DFT results

Calculations on Rh4CuAl3 (Pmmm) (at 1.5 GPa) with HSE06 hybrid DFT yield an electronic density of states near the Fermi level (within about 0.2 eV) of 0.252 states/eV per atom.
Calculations on In5 N2 Sb3 (Imm2, no. 44) (ε_[010] = -0.8%, uniaxial) with DFT (PBEsol) yield an electronic density of states near the Fermi level (within about 0.2 eV) of 0.246 states/eV per atom, a strain energy Es of 0.559 meV per atom and an applied uniaxial stress (σ > 0 for tension) of -0.816 GPa.
With DFT (PBEsol), we obtain for FeB-type TiSi (Pnma) (+2.4% shear strain between [001] and [100]) an electronic density of states near the Fermi level (within about 0.2 eV) of 0.301 states/eV per atom, a strain energy Es of 2.678 meV per atom and a stress in shear of 2.449 GPa.
With DFT (PBEsol), we obtain for Ir1 W1 (Cmmm, no. 65) an electronic density of states near the Fermi level (within about 0.2 eV) of 0.716 states/eV per atom and an average Fermi velocity of 4.405 10⁵ m/s.
Calculations on Fe2CoNiB4 (Amm2) with DFT (PBEsol) yield an electronic density of states near the Fermi level (within about 0.2 eV) of 0.378 states/eV per atom, a spin polarization around the Fermi energy of -11.31 % and a largest on-site spin moment of 0.714 μ_B.
Calculations on C1 Ge3 Si2 (Cm, no. 8) with optB88-vdW yield an electronic density of states near the Fermi level (within about 0.2 eV) of 0.076 states/eV per atom.
With BEEF-vdW, we obtain for Cr1 Fe2 Ru1 (I4/mmm, no. 139) (remark: doubtful) an electronic density of states near the Fermi level (within about 0.2 eV) of 1.067 states/eV per atom, an average Fermi velocity of 3.406 10⁵ m/s, a spin polarization around the Fermi energy of -38.97 % and a largest on-site spin moment of 1.303 μ_B.
With HSE06 hybrid DFT, we obtain for Ta3 W1 (Immm, no. 71) (applied [100]–[010] shear of +1.8%) an electronic density of states near the Fermi level (within about 0.2 eV) of 0.739 states/eV per atom, an average Fermi velocity of 5.779 10⁵ m/s, a strain energy Es of 1.134 meV per atom and a stress in shear of 1.188 GPa.
With LDA (VWN), we obtain for Co6 Ni1 Ru1 (Pmm2, no. 25) an electronic density of states near the Fermi level (within about 0.2 eV) of 1.192 states/eV per atom, a spin polarization around the Fermi energy of -20.05 % and a largest on-site spin moment of 1.657 μ_B.
With DFT (PBEsol), we obtain for Co1 Mn1 Ru2 (I4/mmm, no. 139) (with the lattice vectors of MnFe2Co) (remark: doubtful) an electronic density of states near the Fermi level (within about 0.2 eV) of 1.089 states/eV per atom and a largest on-site spin moment of 0.682 μ_B.
With rVV10, we obtain for SnPt2STe4Se (Cm) (+1.5% shear strain between [001] and [010]) an electronic density of states near the Fermi level (within about 0.2 eV) of 0.310 states/eV per atom, a strain energy Es of 0.264 meV per atom and a stress in shear of 0.210 GPa.
With DFT-LDA, we obtain for N1 Ru1 Ta1 (P4/nmm, no. 129) an electronic density of states near the Fermi level (within about 0.2 eV) of 0.730 states/eV per atom.
With r2SCAN+rVV10, we obtain for Al1 B4 Mn3 (Pmmm, no. 47) (-1% equibiaxial strain in (001)) an electronic density of states near the Fermi level (within about 0.2 eV) of 0.542 states/eV per atom, a spin polarization around the Fermi energy of -48.50 % and a largest on-site spin moment of 2.367 μ_B.
Calculations on Cd1 Hg2 Te3 (P-3m1, no. 164) (with the lattice vectors of Hg2ZnTe3) with PBEsol+D3(BJ) yield an electronic density of states near the Fermi level (within about 0.2 eV) of 0.417 states/eV per atom.
Calculations on C2 Ge1 Se1 Zr4 (P-6m2, no. 187) with r2SCAN+rVV10 yield an electronic density of states near the Fermi level (within about 0.2 eV) of 0.354 states/eV per atom.
Calculations on Ta2Zn3Al3 (Pmmm) with HSE06 hybrid DFT yield an electronic density of states near the Fermi level (within about 0.2 eV) of 0.216 states/eV per atom.
Calculations on Ti2NbSb (Ama2) (-2.25% biaxial strain in the (001) plane, other dimensions held) with HSE06 hybrid DFT yield an electronic density of states near the Fermi level (within about 0.2 eV) of 0.804 states/eV per atom.
Calculations on ZnInBiTe (R3m) with DFT (PBEsol) yield an electronic density of states near the Fermi level (within about 0.2 eV) of 0.041 states/eV per atom.
With r2SCAN+D3(BJ), we obtain for V2Se (P4/nmm) (+0.8% uniaxial strain along [001]) an electronic density of states near the Fermi level (within about 0.2 eV) of 0.758 states/eV per atom, a strain energy Es of 0.308 meV per atom and an applied uniaxial stress (σ > 0 for tension) of 0.738 GPa.
Calculations on Zr2CoNiSb2 (P-4m2) with vdW-DF3-opt2 yield an electronic density of states near the Fermi level (within about 0.2 eV) of 0.451 states/eV per atom.
With MVS, we obtain for ordered CoGa0.75Al0.25 (R-3m, no. 166) an electronic density of states near the Fermi level (within about 0.2 eV) of 0.605 states/eV per atom.
Calculations on Mg3Y2Co2 (C2/m) (+3% biaxial strain in the (010) plane) with DFT (PBEsol) yield an electronic density of states near the Fermi level (within about 0.2 eV) of 0.803 states/eV per atom, a strain energy Es of 5.619 meV per atom and a mean biaxial stress (tension positive) of 1.385 GPa.
Calculations on Ge4 Hf1 Ni2 Ti1 (P4mm, no. 99) with r2SCAN meta-GGA yield an electronic density of states near the Fermi level (within about 0.2 eV) of 0.658 states/eV per atom, a Hill-averaged shear modulus GH of 73.68 GPa, a Young's modulus E in the Hill approximation of 186.6 GPa, an elastic modulus C11 of 219.7 GPa, an elastic modulus C12 of 84.35 GPa and an elastic modulus C13 of 99.30 GPa.
With r2SCAN+SOC, we obtain for Au1 Y1 (Cmcm, no. 63) an electronic density of states near the Fermi level (within about 0.2 eV) of 0.658 states/eV per atom and an average Fermi velocity of 3.548 10⁵ m/s.